{"compound": "Cs3NiCl5", "space_group": "C2/m", "method": "r2SCAN+U", "formation energy [eV per atom]": -1.84}
{"compound": "MnTa3Se8", "space_group": "Imm2", "method": "r2SCAN+rVV10", "ρ [g/cm3]": 7.86, "E_compound − E_competing phases [meV atom⁻¹]": 50, "atomisation energy per atom [eV per atom]": 5.00, "total density of states (TDOS) at EF [per eV per atom]": 0.53}
{"compound": "La2CuTcO6", "space_group": "P21/c", "method": "r2SCAN+rVV10", "calculated bandgap [eV]": 0.80}
{"compound": "cubic potassium fluorosilicate", "space_group": "#225", "method": "hybrid DFT (HSE06)", "low-frequency dielectric constant": 6.1}
{"compound": "TiBr2Cl", "space_group": "#63", "system": "bands: r2scan", "method": "constrained RPA (on r2SCAN's bands without spin)", "cRPA Hubbard U for the frontier d bands [eV]": 3.5, "Hund's exchange JH of the frontier d bands from constrained RPA [eV]": 0.39, "U/W (cRPA, frontier d bands)": 3.37, "interionic electron-transfer cost normalised to the hopping-induced spread of the orbitals": 2.44}
{"compound": "KAuCl2", "space_group": "#140", "method": "hybrid DFT (HSE06)", "calculated bandgap [eV]": 3.55}
{"compound": "BaFe4P12", "space_group": "Im-3", "method": "DFT (r2SCAN)", "maximum atomic magnetic moment μ_max [μB]": 1.22, "Js [T]": 0.06, "abs(P(EF)) [%]": 27, "energy by which FM order is favored over the best competing order [meV per magnetic atom]": 74}
{"compound": "Ba2CaUO6", "space_group": "#225", "method": "r2SCAN+U", "cell volume per atom [A^3/atom]": 16.5}
{"compound": "LiGdAl4", "space_group": "#216", "method": "DFT (r2SCAN)", "net magnetic moment μ [μB/atom]": 0.00}
{"compound": "Ca2Os9B6", "space_group": "#191", "method": "DFT-PBE", "ρ [g/cm3]": 12.81, "E_compound − E_competing phases [meV atom⁻¹]": 319, "atomisation energy per atom [eV per atom]": 6.80, "total density of states (TDOS) at EF [per eV per atom]": 0.96}
{"compound": "Tl2AuInSe4", "space_group": "#140", "method": "r2SCAN+rVV10", "ρ [g/cm3]": 7.86, "E_compound − E_competing phases [meV atom⁻¹]": 26, "atomisation energy per atom [eV per atom]": 3.18}
{"compound": "LiNi2RhO6", "space_group": "Cm", "method": "DFT (r2SCAN)", "formation energy [eV per atom]": -1.14}
{"compound": "EuMgF4", "space_group": "#36", "method": "DFT-PBE", "formation energy [eV per atom]": -3.62}
{"compound": "LiMgVF7", "space_group": "C2", "method": "r2SCAN+U", "ρ [g/cm3]": 2.94, "E_compound − E_competing phases [meV atom⁻¹]": 39}
{"compound": "MgCoNi6H2", "space_group": "Fm-3m", "method": "DFT (r2SCAN)", "cell volume per atom [A^3/atom]": 9.3}
{"compound": "potassium hexachlororuthenate(IV) (K2RuCl6)", "space_group": "#225", "method": "DFT-PBE", "cell volume per atom [A^3/atom]": 27.4}
{"compound": "BaPbF6", "space_group": "R-3m", "method": "PBE0", "net magnetic moment μ [μB/atom]": 0.00}
{"compound": "MgTi4Pd3", "space_group": "P4/mmm", "method": "DFT (r2SCAN)", "ρ [g/cm3]": 7.00, "E_compound − E_competing phases [meV atom⁻¹]": 2, "atomisation energy per atom [eV per atom]": 4.62, "total density of states (TDOS) at EF [per eV per atom]": 0.65}
{"compound": "Hg6B8O15", "space_group": "#13", "system": "compare: mixture", "method": "DFT-PBEsol", "PBEsol equilibrium volume [A^3/atom]": 14.04, "PBEsol formation energy [eV per atom]": -1.744}
{"compound": "Ba2RuO3(BO3)", "space_group": "#186", "method": "DFT (r2SCAN)", "net magnetic moment μ [μB/atom]": 0.00}
{"compound": "YbYH3", "space_group": "#227", "method": "DFT (r2SCAN)", "net magnetic moment μ [μB/atom]": 0.20}
{"compound": "Cs4Fe2O3Te2", "space_group": "#164", "method": "hybrid DFT (HSE06)", "calculated minimum direct band gap [eV]": 3.26, "ρ [g/cm3]": 4.16}
{"compound": "BaLuF5", "space_group": "#125", "method": "hybrid DFT (HSE06)", "calculated minimum direct band gap [eV]": 8.69}
{"compound": "PdPb7", "space_group": "#87", "method": "DFT (r2SCAN)", "net magnetic moment μ [μB/atom]": 0.00}
{"compound": "NaIrB", "space_group": "#194", "method": "DFT (r2SCAN)", "ρ [g/cm3]": 7.68, "atomisation energy per atom [eV per atom]": 4.98, "total density of states (TDOS) at EF [per eV per atom]": 0.19}
{"compound": "EuAsCl", "space_group": "#62", "method": "DFT-PBE", "cell volume per atom [A^3/atom]": 25.9}
{"compound": "GeSb3AsTe4", "space_group": "#8", "method": "r2SCAN+D4", "cell volume per atom [A^3/atom]": 30.1}
{"compound": "Na2GaSb", "space_group": "Fm-3m", "method": "DFT (r2SCAN)", "compression modulus [GPa]": 29}
{"compound": "AgAuSe2", "space_group": "C2/m", "method": "r2SCAN+rVV10", "cell volume per atom [A^3/atom]": 22.3}
{"compound": "P4S3Br2", "space_group": "#31", "method": "r2SCAN+D4", "ρ [g/cm3]": 2.53, "E_compound − E_competing phases [meV atom⁻¹]": 60}
{"compound": "Li5NbO5", "space_group": "#82", "method": "r2SCANh", "calculated bandgap [eV]": 4.73}
{"compound": "Co2Al3", "space_group": "#164", "method": "DFT (r2SCAN)", "cell volume per atom [A^3/atom]": 13.4}